{"formula": "GaAl7N8", "sg": "Cm", "case": "Nb on Al's site, an ordered alloy, on the 4b site with 4 N neighbours at a mean 1.89 Å, in the growth that favours it most, with chemical potentials relative to the elements of -1.36 eV for Nb and -1.97 eV for Al", "xc": "r2SCAN with HSE06 band edges", "remark": "not checked against measurements", "defect formation energy at the valence band maximum (q = +2) [eV]": -2.96, "defect formation energy at the valence band maximum (q = +1) [eV]": -0.10, "defect formation energy at the valence band maximum (q = 0) [eV]": 3.51, "defect formation energy at the valence band maximum (q = -1) [eV]": 8.69, "formation energy with the Fermi level at midgap [eV]": 2.27}
{"formula": "non-crystalline In-Zn oxide of metal composition In:Zn = 5:1", "case": "O atom (bonded to 2 In and 1 Zn at 2.07 to 2.10 Å), defect-free, melt-quenched sample 3", "xc": "LAK on r2SCAN geometries", "remark": "such values missed their lab check; a learned potential made the glass", "NQCC C_Q for ¹⁷O [MHz]": -3.91}
{"formula": "(Na, Nb) co-substituted perovskite CaTiO3 (4 Na on Ca sites and 4 Nb on Ti sites per 8 formula units)", "case": "one SQS supercell relaxed to zero stress, P1 symmetry, pseudocubic a ≤ b ≤ c", "xc": "DFT-LDA", "remark": "not checked against measurements", "lattice parameter along the a axis [angstrom]": 3.799, "length of lattice vector b [angstrom]": 3.810, "unit-cell dimension c [angstrom]": 3.817, "V/Z [Å³]": 55.23}
{"formula": "unsupported 6-cation-layer (111) slab cleaved from ferroelectric o-ZrO2 (Pca21)", "case": "polar axis c, with 1 × (OH⁻ added on the positive face and H⁺ added on the negative face), doped with 1 Al for Zr and 1 interstitial H per 46 Å² cell, dopants in the outermost cation layer at the polarization's negative face", "xc": "PBEsol on r2SCAN+rVV10 geometries", "remark": "not checked against measurements; includes a lasting rearrangement of the host", "Al solution energy with α-Al2O3 and H2O as reactants and monoclinic ZrO2 as product [eV per Al]": -0.304}